Calculated properties

| crystal | space group | system | theory | remark | theoretical bandgap energy [eV] |
|---|---|---|---|---|---|
| CaReF6 | R-3 | -0.8% uniaxial strain along [0001] | LDA | doubtful: the cell may not be fully relaxed | 1.18 |
| rhombohedral AlCr₂O₆Y | R3, #146 | R3 order with 62% unlike pairs | HSEsol | not the ground state | 4.17 |
| C12H10Cl2ZnN2O4 | P-1 | -3% uniaxial strain along [100] | HSE06+D3 | - | 3.41 |
| orthorhombic Be₅STe₄ | Imm2, #44 | - | TASK | - | 2.56 |